First-principles data

When rhombohedral AlCdSbTe (R3m) is calculated with r2SCAN meta-GGA, the e-ph coupling parameter for 0.05 doped holes per atom using the r²SCAN functional is 0.263, the Allen–Dynes log-average phonon frequency (0.05 holes/atom, r2SCAN) is 11.4 meV, the T$_c$ (anisotropic, r2SCAN, 0.05 holes/atom) is 0.0 K and the r2SCAN T$_c$ for p-type doping of 0.05 holes per atom is 0.0 K.

When NaTl-type GaLi is calculated with r2SCAN meta-GGA, the line resistivity at 8 nm linewidth and 300 K (square cross-section, r2SCAN with any spin-orbit coupling correction) is 158.2 uOhm cm, the Drude momentum relaxation time of electrons at 300 K in r2SCAN, with any spin-orbit coupling correction included is 32.3 fs, the phonon-limited electrical resistivity at 77 K from the Ziman formula is 6.12 uOhm cm, the plasma frequency ω$_p$ (r²SCAN, with any spin-orbit correction) is 2.00 eV, the d ln ρ$_e$-ph/dT at T = 300 K (r2SCAN, SOC-corrected where applicable) is 0.363 % per K and the maximum-to-minimum directional resistivity ratio from r2SCAN with any spin-orbit coupling correction is 1.00.

When the (11$\bar{2}$2) facet of EuGe2-type CaSi$_2$ is calculated with r2SCAN meta-GGA, the electron work function is 3.4 eV.

We ran r2SCAN meta-GGA on hexagonal Ru$_3$Ta (P$\bar{6}$m2) and found that its shear modulus of elasticity is 60 GPa and its modulus of elasticity is 169 GPa.